Simulation summary

formula & symmetry & case & method & remark & result \\
\hline
the aqueous cleavage of the Zr-O bond of Zr(OH)2F-OZr(OH)3 (a cluster model of ZrO2) by HF with H3O⁺ & - & 3 further explicit waters, etchant at 1 mol/L, its parts already together, an alternative to the lowest path found, a path on which the metal first binds the new group & PBE0-D3(BJ)/SMD//B3LYP-D4 & this method missed its lab check; the metal has fewer neighbors than in many solids, so may react far more easily than its film; the metal may hold too few waters; ωB97M-V's barriers on metals are below measured ones; forms with a further bridge, which can be much lower, were left out & ΔG‡ at 25 °C (maximum rise in G from the reactants or any prior minimum) 55.6 kJ/mol \\
one Au atom on free-standing monolayer 1H-TaS2 with one S vacancy in the upper face & - & where it lands from above & rev-vdW-DF2 & the same calculation in r2SCAN+rVV10 missed its lab check & z coordinate relative to the sheet's mid-plane 1.75 Å \\
wurtzite Zn0.67Mg0.33O doped with Ce (4.17% of cation sites), charge-compensated by cation vacancies (4.17% of cation sites) & - & zero stress, one Zn28Mg16Ce2O48 special quasirandom structure (SQS), single-domain & r²SCAN+rVV10 & not checked against measurements & stiffness coefficient C11 170 GPa; stiffness coefficient C12 106 GPa; stiffness coefficient C13 92 GPa; stiffness coefficient C33 130 GPa; stiffness coefficient C44 41 GPa \\
α-cristobalite SiO2(101) with 4.9 single Si-OH groups per nm² & - & reaction O-TaCl4* + AlMe3 → O-TaMeCl3* + AlMe2Cl (ligand swap with a co-reactant; following O-H* + TaCl5 → O-TaCl4* + HCl; the grafted Ta is bonded to one O and one OH of the surface), lateral cell area of 1.63 nm² & ωB97M-V//r²SCAN+rVV10 & not checked against measurements & energy barrier measured from the adsorbed state 0.17 eV; TS energy vs. separated reactants -0.84 eV; energy barrier of the reverse surface reaction, from adsorbed products 0.76 eV; max(E_j − E_i) over all states i and later states j of the reaction path, including the desorbed state 1.42 eV \\
AlN(0001) with 75% of the surface Al atoms bearing NH2 and 25% bearing NH3 & - & reaction N-H* + MoOF4 → N-MoOF3* + HF, slab cell with a surface area of 1.00 nm² & r²SCAN+rVV10 & other bonds change too; the polar slab has an unscreened field & d(Mo–N) of the new bond in the product 1.75 Å \\
amorphous Al2O3 with 7.2 OH/nm² & - & MoCl5 adsorbed on a full inhibitor layer of hexafluoroacetylacetone (enol) (bound by Hhfac + OH* → C5HO2F6* + H2O; 2.7 per nm²), slab cell with a surface area of 1.11 nm² & rev-vdW-DF2//r²SCAN+rVV10 & not checked against measurements; one patch of a glass that a learned potential made; the slab has a lower form & E_ads of the molecule (negative = bound) -0.40 eV \\
aqueous-phase silicon–oxygen bond cleavage by HF with participation of H3O⁺ in hydrogen silsesquioxane modeled as the SiH2(OSiH3)–OSiH3 cluster & - & associative route in 1 M pre-associated etchant with 3 extra explicit solvent waters & PBE0-D3(BJ)/SMD//B3LYP-D4 & this method missed its lab check; the change with temperature is unreliable & log10 k (Eyring, per bond, k in s⁻¹, 80 °C, 1 M preassociated etchant) 1.6 \\
gas-phase electron-impact dissociative ionization Pt(O2CH) + e⁻ → Pt⁺ + O2CH + 2e⁻ & - & - & B2GP-PLYP-D3(BJ)//ωB97X-D3(BJ) & not checked against measurements; includes a large, rough spin-orbit shift & 0 K thermochemical threshold energy 12.06 eV \\
gas-phase dissociation SiMe2(SMe)⁺ → SiMe2 + SMe⁺ & - & - & ωB97M-V//ωB97X-D3(BJ) & not checked against measurements & 0 K dissociation energy 5.85 eV \\
amorphous HfO2 with 6.7 OH per nm² & - & reaction HfI4 → HfI3* + I*, 1.19 nm² cell & r²SCAN+rVV10 & this method missed its lab check on barriers; one patch of a glass that a learned potential made & reaction barrier from the adsorbed state 0.67 eV; apparent activation energy relative to the separated reactants -2.25 eV \\
complex formed between Al(C2H5)3 and OH prior to the gas-phase abstraction yielding Al(CH3CH)(C2H5)2 and H2O & - & S = 1/2 & r²SCAN-D4//ωB97X-D3(BJ) & not checked against measurements & H − H(separated reactants) at 298 K -277.1 kJ/mol \\
a-InGaZnO (In:Ga:Zn = 3:1:1) & - & O atom (neighbours In at 2.09 Å (which has 5 O), In at 2.12 Å (5 O), In at 2.12 Å (5 O); 2.35 Å from the defect) at an O vacancy (charge 0; the missing O was bonded to 3 In and 1 Ga; nearest metals In at 1.7 Å, Ga at 1.7 Å, In at 2.6 Å, In at 2.8 Å and In at 3.5 Å), broadening width 1 eV, energies corrected to reproduce the experimental peak in ZnO & r²SCAN with a full core hole & not checked against measurements; a learned potential made the glass & O K-edge XAS peak cross-section (1st of 3 peaks) 1.10 Mb; O K-edge XANES peak height (absolute cross section, 2nd of 3 peaks) 0.59 Mb; photoabsorption cross-section σ at the 3rd of 3 O K-edge peaks 0.57 Mb \\
Pt2Si & I4/mmm & V_Si defect & RPBE + dilute-defect thermodynamics & not checked against measurements & effective E_f of the defect in stoichiometric material at low T 1.03 eV \\
gaseous ZnMe(CH2tBu) & - & name: methyl(neopentyl)zinc & ωB97M-V//ωB97X-D3(BJ) & - & vertical ionization energy 8.88 eV \\
gas-phase dissociation BHMeCl → BMeCl + H & - & - & r²SCAN-D4//ωB97X-D3(BJ) & not checked against measurements & bond dissociation energy at 0 K 4.20 eV \\
the reaction Al(CH3CH(CH2)CH3)F* → AlF* + CH3CH(CH2)CH3* on Al/Rh-terminated RhAl(110) & - & - & optB88-vdW//rev-vdW-DF2 & the same calculation in rev-vdW-DF2 missed its lab check & activation energy (E_a) relative to the adsorbed reactant state 0.60 eV \\
Ti(CH3)Cl3* + H* → Ti(CH3)Cl2* + HCl* on Si-terminated C54-TiSi2(111) & - & - & RPBE//rev-vdW-DF2 & this method puts whole depositions too far uphill; a pose that displaces a surface atom is lower & energy of reaction with all species adsorbed separately 1.34 eV \\
phenol adsorbed on Si(100)-(2×1), with one OH and one H on each dimer, and every OH on the same side of the row & - & associative (non-dissociative) adsorption at 0.85 nm⁻² & rev-vdW-DF2//r²SCAN+rVV10 & not checked against measurements & E_ad (negative values indicate attraction to the surface) -0.80 eV \\
a-InGaZnO4 at a low density of 5.24 g/cm³ & - & O atom (bonded to 2 In and 2 Zn; 3.77 Å from the defect) at an O vacancy holding two H (charge +2; as one H on metal and a hydroxyl; the missing O was bonded to 2 In and 2 Zn; nearest metals Zn at 1.9 Å, Zn at 2.0 Å, In at 2.3 Å, In at 2.7 Å and Ga at 3.5 Å) & HSE06 on r²SCAN geometries & such values missed their lab check; a learned potential made the glass & oxygen-17 quadrupolar coupling C_Q 4.76 MHz \\
H_O defect, a single H in place of O, in a-Ga2O3 & - & charge -1, H coordinated by 2 Ga (1.72 Å, 1.78 Å), nearest-neighbour O of H at 2.48 Å & r2SCAN & a learned potential made the glass; this method's wavenumbers just missed their lab check & top harmonic frequency among the H vibrations 1570 1/cm; net charge on H by Bader partitioning -0.49 e \\
amorphous GaZnO_x (Ga/Zn = 1/1) & - & O atom (bonded to 2 Ga and 1 Zn at 1.85 to 2.10 Å), defect-free quenched configuration #2 & LAK on r²SCAN geometries & such values missed their lab check; a learned potential made the glass & oxygen-17 quadrupolar coupling C_Q 4.92 MHz \\
the reaction cyclo[C(CH2CH3)(SiCl2)CHCHCHCH]* → (EtCp)* + SiCl2* on Ru/Si-terminated CsCl-type RuSi(110) & - & - & optB88-vdW//rev-vdW-DF2 & the same calculation in rev-vdW-DF2 missed its lab check & activation energy (E_a) relative to the adsorbed reactant state 1.03 eV \\
O vacancy in a stack of monoclinic HfO2(001) sandwiched between TaN(001) electrodes & - & 2.0 Å from the outermost atomic plane of the electrode at interface 1, coordinated by 2 Hf and 1 Ta, 7.5×10¹³ cm⁻² & PBEsol & one site in one model; the defect moves or rebonds away from this site & ΔN_Bader of the electrode due to the defect (positive for electrons gained) 1.20 \\
gas-phase reaction Al(CH3)3 + Si(OCH3)(OSiH3)3 → Al(CH3O)(CH3)2 + Si(CH3)(OSiH3)3 & - & second reactant: a molecular model of a methoxy group; surface modeled: silica & ωB97X-D3(BJ) & - & entropy change from separated reactants to the transition state on the singlet potential energy surface at 298 K and 1 bar -241.8 J/(mol K); ZPE correction to the singlet barrier height measured from the isolated reactants 12.8 kJ/mol \\
the reaction BH2I* → BH2* + I* on Mo(321) & - & - & optB88-vdW//rev-vdW-DF2 & not checked against measurements & energy of reaction with all species adsorbed separately -1.34 eV \\
reaction Ir(acac)3* + O* → Ir(acac)2* + CH3C(O)2CHC(CH3)O* on Ir(211) & - & acac: acetylacetonate & r²SCAN+rVV10//rev-vdW-DF2 & this method puts whole depositions too far uphill & energy of reaction with all species adsorbed separately -2.48 eV \\
intact O2 molecule in the interstitial space of amorphous In–Ga–Zn oxide (In/Ga/Zn = 10/1/1) & - & void-adjacent site average & DD-PBE0 & a learned potential made the glass; not checked against measurements, and a related check on crystals missed & effective correlation energy U 0.14 eV \\
gas-phase reaction ZnEt2 → ZnHEt + C2H4 & - & - & r²SCAN-D4//PBE0-D3(BJ) & not checked against measurements & heat of reaction at 298 K (ΔH, negative if exothermic) 107.8 kJ/mol \\
bcc W symmetric tilt Σ9 (114)/[1-10] GB with Co solute & - & solute coverage of one atom per 0.85 nm² & PBEsol & only its sign in r2SCAN was checked against measurements & Rice-Wang change in work of separation per solute atom, solute left in its as-cleaved position (negative if embrittling) 0.00 eV \\
cubic GaAs & - & Nb_Ga defect, charge-neutral, N↑ − N↓ = 2 & r2SCAN & - & distance between Nb and its 4 nearest As neighbours 2.54 Å; radial force constant k_r between Nb and each of its 4 nearest As neighbours 8.4 eV/Å² \\
ionizing electron–Ni(CO)(PF3) collision producing Ni(CO) + PF3⁺ + 2e in the gas phase & - & - & B2GP-PLYP-D3(BJ)//ωB97X-D3(BJ) & not checked against measurements & 0 K thermochemical threshold energy 13.02 eV \\
an isolated pair of neutral Nb and Sn atoms & - & lowest electronic state found, head-on collision, by centre-of-mass energy & scalar-relativistic ωB97M-V & not checked against measurements & internuclear separation at closest approach for E = 1000 eV 0.701 Å; internuclear separation at closest approach for E = 3000 eV 0.4975 Å \\